Simulation summary

AlZrMg2B8 (P6/mmm, #191) by r2SCAN meta-GGA => 300 K resistivity of 8-nm-wide square nanowires from r2SCAN, corrected for spin-orbit interaction where applicable 13.2 μΩ-cm, Drude momentum relaxation time of electrons at room temperature in r2SCAN, with any spin-orbit coupling correction included 29.0 fs, phonon contribution to the resistivity at 77 K from Ziman's formula with the r2SCAN functional and any spin-orbit coupling (SOC) correction 0.17 μΩ-cm, plasma frequency ω_p (r²SCAN, with any spin-orbit correction) 4.82 eV, relative increase in electron-phonon resistivity with temperature at room temperature in r²SCAN (spin-orbit correction included, if any) 0.621 % per K, maximum-to-minimum directional resistivity ratio from r2SCAN with any spin-orbit coupling correction 8.75
Zn5Pd (P-62m, #189) by r2SCAN meta-GGA => 300 K resistivity of 8-nm-wide square nanowires from r2SCAN, corrected for spin-orbit interaction where applicable 15.5 μΩ-cm, Drude momentum relaxation time of electrons at room temperature in r2SCAN, with any spin-orbit coupling correction included 11.5 fs, phonon contribution to the resistivity at 77 K from Ziman's formula with the r2SCAN functional and any spin-orbit coupling (SOC) correction 1.19 μΩ-cm, plasma frequency ω_p (r²SCAN, with any spin-orbit correction) 8.02 eV, relative increase in electron-phonon resistivity with temperature at room temperature in r²SCAN (spin-orbit correction included, if any) 0.353 % per K, ratio of the largest to the smallest principal resistivity 1.30
Li2BC (R3m), spin-orbit: if heavy by r2SCAN meta-GGA => 300 K resistivity of 8-nm-wide square nanowires from r2SCAN, corrected for spin-orbit interaction where applicable 15.9 μΩ-cm
Ti2GeN (P63/mmc, #194), spin-orbit: if heavy by r2SCAN meta-GGA => 300 K resistivity of 8-nm-wide square nanowires from r2SCAN, corrected for spin-orbit interaction where applicable 22.8 μΩ-cm
BeNbSi (P63/mmc, #194), spin-orbit: if heavy by r2SCAN meta-GGA => 300 K resistivity of 8-nm-wide square nanowires from r2SCAN, corrected for spin-orbit interaction where applicable 21.6 μΩ-cm
tetragonal CrB (I41/amd, #141), spin-orbit: if heavy by r2SCAN meta-GGA => 300 K resistivity of 8-nm-wide square nanowires from r2SCAN, corrected for spin-orbit interaction where applicable 22.6 μΩ-cm
Ti6LiC5O2 (R-3m, #166), spin-orbit: if heavy by r2SCAN meta-GGA => 300 K resistivity of 8-nm-wide square nanowires from r2SCAN, corrected for spin-orbit interaction where applicable 39.0 μΩ-cm
Pd6ZrY (P63/mmc, #194) by r2SCAN meta-GGA => 300 K resistivity of 8-nm-wide square nanowires from r2SCAN, corrected for spin-orbit interaction where applicable 31.2 μΩ-cm, Drude relaxation time at room temperature 53.9 fs, phonon contribution to the resistivity at 77 K from Ziman's formula with the r2SCAN functional and any spin-orbit coupling (SOC) correction 0.92 μΩ-cm, ħω_p (r²SCAN) 3.96 eV, relative increase in electron-phonon resistivity with temperature at room temperature in r²SCAN (spin-orbit correction included, if any) 0.359 % per K, maximum-to-minimum directional resistivity ratio from r2SCAN with any spin-orbit coupling correction 1.36
YNbB4 (P6/mmm) by r2SCAN meta-GGA => 300 K resistivity of 8-nm-wide square nanowires from r2SCAN, corrected for spin-orbit interaction where applicable 39.4 μΩ-cm, Drude relaxation time at room temperature 24.4 fs, phonon contribution to the resistivity at 77 K from Ziman's formula with the r2SCAN functional and any spin-orbit coupling (SOC) correction 1.20 μΩ-cm, ħω_p (r²SCAN) 2.96 eV, relative increase in electron-phonon resistivity with temperature at room temperature in r²SCAN (spin-orbit correction included, if any) 0.535 % per K, maximum-to-minimum directional resistivity ratio from r2SCAN with any spin-orbit coupling correction 2.72
AlGaNi2 (P-6m2, #187), spin-orbit: if heavy by r2SCAN meta-GGA => 300 K resistivity of 8-nm-wide square nanowires from r2SCAN, corrected for spin-orbit interaction where applicable 7.2 μΩ-cm
GaNi2As (Pmn21, #31), spin-orbit: if heavy by r2SCAN meta-GGA => 300 K resistivity of 8-nm-wide square nanowires from r2SCAN, corrected for spin-orbit interaction where applicable 24.3 μΩ-cm
Sc2ZrN3 (P-3m1), spin-orbit: if heavy by r2SCAN meta-GGA => 300 K resistivity of 8-nm-wide square nanowires from r2SCAN, corrected for spin-orbit interaction where applicable 31.3 μΩ-cm